Computed values

According to LDA, Pb2SSe [Amm2] has a volume per atom of 25 Å3/atom.

According to rev-vdW-DF2, AlB₃N₂As₂ [Pmm2] has a lattice parameter a of 3.162 Å, a cell parameter along the b axis of 6.275 Å, a lattice constant c of 5.499 Å, a density of 3.611 g cm⁻³ and an average distance from each atom to its closest neighbor of 1.633 Å.

At the PBEsol level, Nb₂Ta₃N₅ [Amm2] ((001) biaxial strain, ε = +1%) shows a volume per atom of 11 Å3/atom.

According to PET-OMat-S (machine-learned potential), Fe₈NiCo₃ [Pm3̄m] has a B0 of 132 GPa.

According to LDA, VTa₂C₃ [I4/mmm] ((001) biaxial strain, ε = +1.5%) has a volume per atom of 10 Å3/atom.

According to GFN1-xTB (tight binding), Ge₇Sn [P3m1] has a frequency of the lowest Γ-point optical mode (negative values denote imaginary frequencies) of 31.22 cm⁻¹.

At the PBE level, Mg16Fe12Hg [Cm] shows a lattice parameter a of 9.853 Å, a cell parameter along the b axis of 13.88 Å, a lattice constant c of 8.522 Å and an angle between the a and c axes of the conventional cell of 124.8 °.

At the PBEsol level, ZnMgO₂ [Cm] ((010) biaxial strain, ε = +0.5%) shows a total energy per atom referenced to zero strain of 0.267 meV/atom and an avg. in-plane stress (+ = tension) of 0.869 GPa.